silanol-terminated α-quartz SiO₂(0001) slab (geminal SiOH: 9.7 nm⁻²), surface O atom (bonded to Si, and to Zr of the adsorbate; accepting an H bond from O; 0.3 Å above the adsorbate-free surface's top heavy atom) beside reacted Zr(NEtMe)4 (turned into C12H33N4Zr (with H from the slab, on O)), coverage 0.70 per nm² by HSE06 ΔSCF on r2SCAN+rVV10 geometries (remark: its lab check passed, but had no case like this; other products may be lower) -> O 1s core-level binding energy (CLBE, from the surface's pre-adsorption vacuum level, aligned to one measured peak) 536.07 eV, binding energy offset of the oxygen 1s photoemission peak from the substrate's own peak -1.92 eV